Computed values

NiPdF<sub>6</sub> in R-3, No. 148, +1.5% shear strain between [0001] and [11-20] | DFT (PBEsol) | lowest zone-center optical phonon frequency (negative if imaginary): 151.1 cm^-1
Zn<sub>2</sub>LaP<sub>2</sub> in I4/mmm, No. 139 | PET-OMat-S (machine-learned potential) | lowest zone-center optical phonon frequency (negative if imaginary): 87.29 cm^-1
Cu4Hg2SiGeS8 in Pm, -1% uniaxial strain along [100] | HSE06 hybrid DFT | lowest zone-center optical phonon frequency (negative if imaginary): 35.13 cm^-1
LaCu5F8 in I-4m2 | DFT (PBEsol) | lowest zone-center optical phonon frequency (negative if imaginary): -75.55 cm^-1
Cd3HgS2Se2 in R3m, +3% biaxial strain in the (10-10) plane, other dimensions held | r2SCAN meta-GGA | lowest zone-center optical phonon frequency (negative if imaginary): 24.08 cm^-1
H5NF2 in Imm2 | r²SCAN+D3(BJ) | lowest zone-center optical phonon frequency (negative if imaginary): 106.3 cm^-1
ordered Sr<sub>2</sub>AsCl<sub>0.5</sub>Br<sub>0.5</sub> in P2/m, No. 10, +2% biaxial strain in the (100) plane, other dimensions held | DFT (PBEsol) | lowest zone-center optical phonon frequency (negative if imaginary): 45.62 cm^-1
aluminum niobate (AlNbO<sub>4</sub>) in I4<sub>1</sub>md, No. 109 | HSE06 hybrid DFT | lowest zone-center optical phonon frequency (negative if imaginary): 81.03 cm^-1